Crystal, System, Theory, Remark, Result
Ru(0001) (clean surface), "reaction Ru(tmm)(CO)3 → Ru(tmm)(CO)2* + CO* (Ru(tmm)(CO)3 = tricarbonyl(trimethylenemethane)ruthenium) at a full inhibitor layer of trichloro(propyl)silane (bound by Si(nPr)Cl3 → SiC3H7Cl* + 2 Cl*; 1.3 per nm²), cell footprint 1.57 nm²", optB88-vdW//r2SCAN+rVV10, "not checked against measurements; the inhibitors move aside, over an unknown barrier", reaction energy from the separated reactants to the adsorbed products -3.01 eV
reaction cyclo[C(CH2CH3)(O)CHCHCHCHCH]* → PhEt* + O* on Mo(321), PhEt: ethylbenzene, optB88-vdW//rev-vdW-DF2, not checked against measurements, ΔE_rxn (species adsorbed separately) -1.50 eV